First-principles data

Mo5 Ta2 Ti1 (I4/mmm, #139); EAM (force field); lowest optical phonon at the zone centre (negative if imaginary) 93.83 cm⁻¹
Al4 Cu1 Ir1 Ni2 (Pmm2, #25); MACE-MPA-0 (machine-learned potential); bulk modulus 181 GPa
Co1 Cu3 Ni1 (Cm, #8); r2SCAN meta-GGA; density of states within about 0.4 eV of the Fermi level 0.567 states/eV per atom; spin polarisation near the Fermi level -49.10 %; largest spin moment on one atom 1.966 μB
Cl5 Cu1 Na4 (R3m, #160); MACE-MPA-0 (machine-learned potential); lowest optical phonon at the zone centre (negative if imaginary) -75.60 cm⁻¹
Au2 Mg1 Zn1 (P4/mmm, #123); DFT (PBEsol); density of states within about 0.2 eV of the Fermi level 0.241 states/eV per atom; mean Fermi velocity 12.85 10⁵ m/s
La1 Mg2 O6 W1 (R3, #146); mBEEF (remark: doubtful: it includes the strain energy of another functional's geometry); formation energy -2.84 eV per atom
Co1 Hg1 Ni2 (P4/mmm, #123); DFT-LDA; net magnetic moment 0.63 μB per atom
Li1 Mn1 Ru2 (Fm-3m, #225); MS-B86bl (remark: not the ground state); net magnetic moment 0.50 μB per atom
Mg3 O4 V1 (Cmmm, #65); r2SCAN meta-GGA; bulk modulus 176 GPa
Ag1 Mn3 Ti8 (P4/mmm, #123); PET-OMat-S (machine-learned potential); lowest optical phonon at the zone centre (negative if imaginary) 31.18 cm⁻¹
Y2In3GaN6 (P4mm), at 5 GPa; DFT-LDA; density of states within about 0.4 eV of the Fermi level 0.208 states/eV per atom
C4H5N2O3P (P2_1/c, #14), at 1 GPa; DFT-LDA; mean electron effective mass 2.48 electron masses
Ir3 Y2 Zr1 (P4/mmm, #123), +2% biaxial strain in the (001) plane, other dimensions held; r2SCAN meta-GGA (remark: doubtful); density of states within about 0.2 eV of the Fermi level 0.543 states/eV per atom; energy relative to the unstrained cell 15.47 meV/atom
Ag3 As1 Se4 (P-43m, #215); rSCAN; formation energy -0.07 eV per atom
In3 Mn1 Ru2 (P4/mmm, #123), on the lattice of MnCo2In3; PBEsol+DMFT; largest lasting moment of a d shell in the paramagnet 2.942 μB; largest instantaneous moment of a d shell 3.226 μB
Al1 Ga5 P4 Sb2 (Pmm2, #25); r2SCAN meta-GGA; lattice constant a 4.012 Å; lattice constant b 12.06 Å; lattice constant c 5.681 Å; density 4.490 g/cm³; mean distance to the nearest neighbour 2.418 Å
S4 Sb1 Sc5 Te5 (P3m1, #156); GAM (remark: doubtful: it includes the strain energy of another functional's geometry); formation energy -0.84 eV per atom
Hg3 Mg2 O6 Zn1 (C2/m, #12); MACE-MPA-0 (machine-learned potential); bulk modulus 89 GPa
O5 P1 V1 (P4/nmm, #129), started as P4/n; LAK; energy relative to the P4/nmm structure 0.01 meV/atom
C7H13Cl2N (P2_12_12_1, #19), at 2 GPa; rVV10 (remark: without LO-TO splitting); highest zone-center phonon frequency 3073 cm⁻¹
C4 Hf1 Ta1 W2 (C2/m, #12), -0.8% biaxial strain in the (001) plane; r2SCAN meta-GGA; lattice constant a 10.32 Å; lattice constant b 3.113 Å; lattice constant c 5.517 Å; density 14.73 g/cm³; mean distance to the nearest neighbour 2.178 Å; shortest distance from W to its first shell of neighbours 2.151 Å
C6 Nb3 Ru4 (R-3m, #166); r2SCAN meta-GGA; formation energy -0.14 eV per atom
Pd2PTe3 (P-3m1); r2SCAN meta-GGA; bulk modulus 45 GPa
Al2 W1 Zn1 (I-4m2, #119); HSE06 hybrid DFT (remark: doubtful: it includes the strain energy of another functional's geometry); formation energy -0.12 eV per atom